We ran DFT (LDA) on In2AlAs2N [Imm2] and found that its density of states within about 0.2 eV of the Fermi level is 0.082 states/eV per atom.

We ran DFT-r2SCAN on Ba2Mg3Zn [R-3m] and found that its formation energy is -0.1 eV/atom.

When B2 AuZn is calculated with OFR2, the formation energy is -0.2 eV/atom. Experiment gives it a formation enthalpy of -0.239 eV/atom (298 K).

When Cs4ClBr3 [Pm-3m] is calculated with optB88-vdW, the formation energy is -2.1 eV/atom.